Q: What does PET-MAD-S 1.6 (machine-learned potential) give for BaWF6 in P312?
A: The E_form is -3.11 eV/atom.

Task: estimate the r²SCAN result for Rh2Sb in Fm-3m.
Answer: electronic DOS in a window of about ±0.2 eV centered on the Fermi energy 0.401 states/eV per atom and ⟨v_F⟩ 7.395 10⁵ m/s

Task: estimate the r²SCAN result for SrBrCl in F-43m.
Answer: speed of sound (shear waves, polycrystal) 1.725 km/s and θ_D from elastic constants 183.5 K

Q: What does PBEsol give for AgCu2Sn2 in P-6m2 (remark: without LO-TO splitting)?
A: The maximum zone-center phonon frequency (no LO-TO splitting) is 208 cm-1.

Task: estimate the PBEsol result for Cs2HgPo2 in C2/m (+0.5% uniaxial strain along [001]).
Answer: lattice constant a 16.88 angstrom, lattice constant b 5.823 angstrom, c 5.305 angstrom, crystal density 5.737 g/cc, mean NN distance 3.205 angstrom and minimum first-shell distance around Po 2.715 angstrom

Q: What does PBEsol+DMFT give for ZrHfTiO in Immm?
A: The largest paramagnetic-state d-shell local moment at long times is 0.089 μB, the max. d-shell μ_inst is 1.582 μB and the ratio of the quasiparticle effective mass to the band mass is 1.076.

Q: What does SevenNet-l3i5 (machine-learned potential) give for CaSc2Pd3 in P4/mmm?
A: The lowest zone-center optical phonon frequency (negative if imaginary) is 44.49 cm-1.

Task: estimate the PET-MAD-S 1.6 (machine-learned potential) result for LaYP2 in P4/mmm.
Answer: B_0 78 GPa

Q: What does rVV10 give for ZrSnPtS4Se2 in Cm?
A: The calculated E_g is 0.28 eV.

Task: estimate the LDA result for Cs2AlF5 in P4/mmm.
Answer: E_form -3.62 eV/atom

Q: What does MS2 give for Nb2MoRu in Fm-3m?
A: The calculated E_g is 0.00 eV.

Q: What does r²SCAN+D3(BJ) give for PtGe3S4Se2Te2 in P1?
A: The lowest zone-center optical phonon frequency (negative if imaginary) is 75.65 cm-1.